DFT results

Ni(CH2CHCH2)2 adsorbed on Ni-terminated δ-Ni2Si(100) (axes b < a < c) by detailed balance with unit sticking on optB88-vdW//rev-vdW-DF2 (remark: the same calculation in rev-vdW-DF2 missed its lab check on binding energies) -> log10 of the desorption rate constant in s⁻¹ at 200 °C -12.8, log10 of the desorption rate constant in s⁻¹ at 300 °C -7.4, log10 of the desorption rate constant in s⁻¹ at 400 °C -3.7
α-cristobalite SiO2(101) surface with 4.9 NH2 groups per nm², surface N atom (bonded to 2 H and Si, and to Zr of the adsorbate; 0.4 Å below the adsorbate-free surface's top heavy atom) beside the adsorbed product of the step N-H* + Zr(NMe2)4 → N-Zr(NMe2)3* + HNMe2, adsorption density 0.61 nm⁻² by r2SCAN ΔSCF on r2SCAN+rVV10 geometries (remark: its lab check passed, but had no case like this; one of several forms of this termination; the surface is metastable, as it has a lower form; the product may have lower forms) -> N 1s binding energy (referenced to the vacuum level of the adsorbate-free surface, calibrated to one measured line) 403.37 eV